[LAK] tetragonal Fr2RbBiH2F4 [I4/mmm] (remark: doubtful: it includes the strain energy of another functional's geometry): energy of mixing from Fr2RbBiF6 and Fr2RbBiH6 in the Fm-3m structure = 21.59 meV/atom
[N12] Fr2RbBiH5F [I4mm] (remark: doubtful: the cell and its end members may not have kept one structure): energy of mixing from Fr2RbBiF6 and Fr2RbBiH6 in the Fm-3m structure = -14.07 meV/atom